DFT results

We ran PBEsol on Ga₄AlP₂Sb₃ (No. 160) and found that its density is 4.821 g/cm³, its mean distance to the nearest neighbour is 2.475 Å, its lattice constant a is 4.142 Å, its lattice constant c is 50.99 Å and its mean distance from the P site to its 4 nearest neighbours is 2.451 Å.